First-principles data

Crystal, Symmetry, System, Theory, Remark, Result
trigonal LiNbO3, -, "zirconium-for-niobium substitution, chemical potentials referenced to the elemental phases", r²SCAN with HSE06 band edges, not checked against measurements, formation energy with Fermi level in mid gap -0.58 eV; most stable charge with Fermi level in mid gap -1 e
h-BN, P63/mmc, "Ca on B's site, with the pure elements as reservoirs", HSE, not checked against measurements, formation energy with Fermi level in mid gap 5.88 eV; most stable charge with Fermi level in mid gap -1 e; formation energy with Fermi level at valence band top (charge +1) 5.04 eV; formation energy with Fermi level at valence band top (charge 0) 6.34 eV; formation energy with Fermi level at valence band top (charge -1) 8.64 eV